Simulation summary

Within HISS, an O-vacancy defect close to the Al2O3-on-GaAs(001) interface (GaAs termination: Ga) (0.1 Å into the amorphous Al2O3 from interface 1, the upper cation-terminated (001) face of GaAs against Al2O3, total charge +1, reaction: H in the O vacancy → the vacancy + H on a nearby anion) (remark: one path at one site in one model; the products have a lower arrangement; not checked against measurements) is found to have a reverse barrier of 0.57 eV and a reaction energy, ΔE of 1.07 eV.

Within rev-vdW-DF2, gaseous Ti2(C6H12O2)2(dmae)4 (C6H12O2 has SMILES CC(C)([O-])C(C)(C)[O-]) (from the crystal with space group P-1, 1 formula unit per primitive cell) is found to have a total dipole moment μ_tot of 0.00 D, a mean Ti-O bond length of 1.952 Å, a mean Ti-N bond length of 2.331 Å and a mean bridged Ti-Ti distance of 3.340 Å.